Computed values

According to r2SCAN+rVV10, monoclinic Tl₃DyBi₂Se₆ [C2/m, #12] has a density-of-states mass of conduction electrons of 0.30 m0, an effective density of states at the conduction band edge at 300 K of 4.2e+18 per cm³, an energy separation to the next conduction band of 0.79 eV, a valence-band hole effective mass of 0.79 m0, a density-of-states mass m_d* for holes of 0.99 m0 and an effective density of states for holes at T = 300 K of 2.5e+19 per cm³.